In-doped ZnSe (F-43m, 6.25% of Zn sites substituted, 1.4×10²¹ cm⁻³), neutral dopants in a periodic supercell, undoped r2SCAN lattice parameters, without SOC; r2SCAN meta-GGA (remark: not checked against measurements; its carriers are neither clearly free nor bound); mean energy of the minority-spin In s level in the conduction band (above the valence band edge) 2.62 eV; bottom of the minority-spin In s level in the conduction band (above the valence band edge) 2.44 eV; top of the minority-spin In s level in the conduction band (above the valence band edge) 2.71 eV; filling of the minority-spin In s level in the conduction band 1 %; share on In of the minority-spin In s level in the conduction band 40 %